crystal	symmetry	system	method	remark	isotropic HFCC of ²⁹Si [MHz]	²⁹Si dipolar hyperfine coupling T (A∥ = a_iso + 2T) [MHz]
diamond cubic Si	#227	substitutional Sn complexed with substitutional Pt, charge -1, spin 1/2, about C1 symmetry, nucleus: Si with 4 Si at 2.36 Å, 5.9 Å from the atom with the most spin, mean of 2 alike	r2SCAN on HSE06 geometries	sensitive to the k-mesh; rough, as it's sensitive to the k-mesh; the isotropic part lacks core polarization	-35.9	-3.93
4H-SiC	-	H at an interstitial site complexed with vanadium substituting for Si, 4H polytype, charge -1, spin 1/2, on the hexagonal site of Si, about Cs symmetry, nucleus: Si with 4 C at 1.85 to 1.89 Å, 3.09 Å from the atom with the most spin, mean of 2 alike	r2SCAN on HSE06 geometries	the isotropic part lacks core polarization	-19.3	-1.16
zinc-blende SiGe	F-43m	P on Ge's site next to interstitial O, an ordered alloy, charge 0, spin 1/2, about Cs symmetry, nucleus: Si with 4 Ge at 2.40 to 2.41 Å, 5.98 Å from the atom with the most spin, mean of 2 alike	PBEsol on HSE06 geometries	this charge is never the stable one; probably depends on the cell's size; sensitive to the k-mesh; the isotropic part lacks core polarization	-21.1	-0.81
β-Si3N4	-	Hg substituting for Si, charge -1, spin 1/2, about Cs symmetry, nucleus: Si with 4 N at 1.68 to 1.74 Å, 1.68 Å from the atom with the most spin	r2SCAN on HSE06 geometries	the isotropic part lacks core polarization	18.0	-1.33
α-quartz SiO2	-	Zr substituting for Si complexed with Zr substituting for Si, charge -1, spin 1/2, about C1 symmetry, nucleus: Si with 4 O at 1.58 to 1.63 Å, 5.15 Å from the atom with the most spin	PBEsol on HSE06 geometries	a lower, rearranged state exists; the isotropic part lacks core polarization	-13.0	-0.81